First-principles data

fluorite IrO2 (space group Fm-3m) by r2SCAN -> crystallographic density D_x 12.56 g/cm³, mean nearest-neighbour (NN) spacing 2.127 angstrom, lattice parameter a 4.913 angstrom, shortest interatomic distance involving Ir 2.127 angstrom [experimental value: IrO2 (tetragonal, P42/mnm): density 11.66 g/cm³]
Mo5Si3 (space group P63/mcm) by revPBE (remark: doubtful: the average over energy may be far from the value at the Fermi level itself, and can even change the other way) -> average DOS within approximately ±0.4 eV of the Fermi level 0.836 states/eV per atom
monoclinic ordered PdGe0.25Si0.75 (space group Pm), -1% uniaxial strain parallel to [100] by PBEsol -> average DOS within approximately ±0.2 eV of the Fermi level 0.260 states/eV per atom
trigonal ordered GaTe0.25Se0.5S0.25 (space group P3m1) by PBEsol+D3 (remark: without LO-TO splitting) -> highest optical phonon frequency at Γ 327 cm-1